r²SCAN run on Cd3ZnSe2Te2 [R3m], neutral Cd vacancy (next to 3 Se and 1 Te), 32-atom cell, from the pure elements finished: formation energy E_f = 3.4 eV
LDA run on TlSnCl3 [P-1], neutral Sn interstitial, 30-atom cell, from the pure elements finished: formation energy E_f = 1.5 eV
r²SCAN run on BiGa3Pt4Sr2 [C222], neutral V_Ga (4-fold site), 30-atom cell, chemical potentials of the pure elements finished: formation energy E_f = 0.7 eV
SevenNet-0 (machine-learned potential) run on SnNbS2Se2 [P-3m1], neutral V_Se, 24-atom cell, chemical potentials of the pure elements (remark: doubtful: it includes the strain energy of another functional's geometry) finished: formation energy E_f = 1.8 eV